Simulation summary

KCoPO4·H2O (Pc) was studied in r²SCAN+U and HSE06, where its ε$_s$ equals 6.9. Within DFT-r2SCAN, SrBi$_2$Al$_2$O$_7$ (R32) is found to have an ε$_s$ of 11.5. Y2Be2GeO7 (P-421m) was studied in DFT-r2SCAN, where its ε$_s$ equals 12.1. Within r²SCAN+U and HSE06, Nd$_2$NiMnO$_6$ (P2$_1$/c) is found to have an ε$_s$ of 17.9. KSrNb$_2$O$_6$F (Immm) was studied in DFT-r2SCAN, where its ε$_s$ equals 25.1. Within DFT-r2SCAN, GeSiON2 (P21) is found to have an ε$_s$ of 6.5. Within DFT-r2SCAN, BaMg$_3$TiN$_4$ (Cm) is found to have an ε$_s$ of 16.2. NiGeIrO$_6$ (P$\bar{3}$1c) was studied in r²SCAN+U and HSE06, where its ε$_s$ equals 18.9. praseodymium pentaphosphide (P2$_1$/m) was studied in DFT-r2SCAN, where its ε$_s$ equals 13.5. Within r²SCAN and r²SCAN+rVV10, BaSrAuSb (F$\bar{4}$3m) is found to have an ε$_s$ of 27.4. strontium stannate (Imma) was studied in DFT-r2SCAN, where its ε$_s$ equals 17.0. Experimentally, SrSnO3 (Pnma) has a static permittivity of 12 (ceramic). RbBF4 (Pnma) was studied in DFT-r2SCAN, where its ε$_s$ equals 4.9. Within DFT-r2SCAN, PbSn(PO$_4$)$_2$ (P2$_1$/c) is found to have an ε$_s$ of 12.6. In2AlF9 (P321) was studied in DFT-r2SCAN, where its ε$_s$ equals 5.5. Tm$_3$Au$_3$Sb$_4$ (I$\bar{4}$3d) was studied in DFT-r2SCAN, where its ε$_s$ equals 31.8. Gd$_3$GaO$_6$ (Cmc2$_1$) was studied in r²SCAN and HSE06, where its ε$_s$ equals 14.5. Measurements on Gd0.3Ga0.1O0.6 (alloy) find a static permittivity of 20.8 (film, stack on GaAs including 1 nm Ga2O3 template layer, quasi-static C-V). Within DFT-r2SCAN, Mg4CdS5 (P3m1) is found to have an ε$_s$ of 6.8. Within DFT-r2SCAN, Sr$_2$CdUO$_6$ (P2$_1$/c) is found to have an ε$_s$ of 14.9. PtSnSe$_4$ (C2/m) was studied in r²SCAN and r²SCAN+rVV10, where its ε$_s$ equals 16.5. Within r²SCAN and PBEsol+U, Cu$_2$FeSiSe$_4$ (I$\bar{4}$2m) is found to have an ε$_s$ of 11.9. Within DFT-r2SCAN, CaMg3SiN4 (I41/a) is found to have an ε$_s$ of 14.2. magnesium telluride (R3m) was studied in r²SCAN and r²SCAN+rVV10, where its ε$_s$ equals 7.2. Experiment gives MgTe (β, wurtzite, P63mc) a static permittivity of 6.1. Within r²SCAN+U and PBEsol+U, ZnNiSnO$_4$ (Imma) is found to have an ε$_s$ of 10.1. Within DFT-r2SCAN, Sc$_2$(SeO$_3$)$_3$·3H$_2$O (R3c) is found to have an ε$_s$ of 7.4. BaPdWO$_6$ (P312) was studied in DFT-r2SCAN, where its ε$_s$ equals 16.1. AgMg2GaSe4 (I-42m) was studied in r²SCAN and r²SCAN+rVV10, where its ε$_s$ equals 7.9. Na$_5$WO$_4$N (Cmc2$_1$) was studied in DFT-r2SCAN, where its ε$_s$ equals 9.2. CaGd2O4 (Pnma) was studied in r²SCAN and HSE06, where its ε$_s$ equals 25.7. BaMg(CO3)2 (R-3c) was studied in DFT-r2SCAN, where its ε$_s$ equals 10.3. Ba$_4$O$_3$ (P$\bar{4}$3m) was studied in r²SCAN and r²SCAN+rVV10, where its ε$_s$ equals 21.6. Within DFT-r2SCAN, huttonite (thorium silicate) is found to have an ε$_s$ of 17.5. ordered ZnTe$_{0.8}$Se$_{0.2}$ (P3m1) was studied in r²SCAN and r²SCAN+rVV10, where its ε$_s$ equals 10.0.